Calculated properties

When NbSBr2 [No. 5] is calculated with HSE06+D3, the average distance from the S site to its 2 nearest neighbors is 2.463 Å.